Simulation summary

LDA predicts that the (010) surface of Cs2Al2P2S (space group C2/m) (4.0 Å film) has an electron affinity (EA) of 1.88 eV.

r²SCAN+SOC predicts that the (10-11) face of PbHfO<sub>3</sub> (space group R-3) (13.9 Å film) has an electron affinity (EA) of 2.83 eV.

r2SCAN predicts that the (100) face of perovskite GdNiO<sub>3</sub> (space group Pnma) (5.5 Å film) has an electron affinity (EA) of 5.63 eV.

r2SCAN gives the (11-20) face of MgPbF<sub>6</sub> (space group R-3) (5.3 Å film) an electron affinity (EA) of 6.52 eV.

HSE06+D3 predicts that a two-dimensional structure of Pt<sub>2</sub>S<sub>3</sub>Se (space group C2/m) (2 layers) has an electron affinity (EA) of 4.49 eV.

r2SCAN predicts that the (100) face of Tl<sub>5</sub>Br<sub>4</sub>I (space group C2/m) (13.5 Å film) has an electron affinity (EA) of 2.85 eV.

rVV10 gives a two-dimensional structure of PtSnMoS<sub>6</sub> (space group P312) (1 layer) an electron affinity (EA) of 5.58 eV.

PBEsol predicts that the (001) face of ZnTa<sub>2</sub>O<sub>6</sub> (space group P4<sub>2</sub>/mnm) (13.7 Å film) has an electron affinity (EA) of 4.76 eV.

PBEsol+D3(BJ) gives the (010) surface of Cd4HgS4Se (space group Imm2) (8.3 Å film) an electron affinity (EA) of 4.19 eV.

HSE06 gives the (010) face of Cd<sub>3</sub>Se<sub>2</sub>Te (space group Imm2) (13.2 Å film) an electron affinity (EA) of 4.10 eV.

r2SCAN gives the (010) face of ZnWO<sub>4</sub> (space group P2<sub>1</sub>/c) (4.7 Å film) an electron affinity (EA) of 4.19 eV.

AM05 gives the (001) face of PbO<sub>2</sub> (space group Pnma) (5.6 Å film) an electron affinity (EA) of 6.88 eV.